CdMg3S4 (Pmm2) by r2SCAN -> mass density 2.791 g/cm^3, average nearest-neighbor distance 2.461 angstrom, cell length a 4.044 angstrom, length of lattice vector b 8.085 angstrom, unit cell dimension c 5.706 angstrom, average distance from the S site to its 4 nearest neighbors 2.475 angstrom
TiSn3O8 (Immm) by r2SCAN -> mass density 6.302 g/cm^3, average nearest-neighbor distance 2.002 angstrom, cell length a 6.291 angstrom, length of lattice vector b 6.669 angstrom, unit cell dimension c 6.682 angstrom, average distance between Ti and its 6 nearest neighbours 1.981 angstrom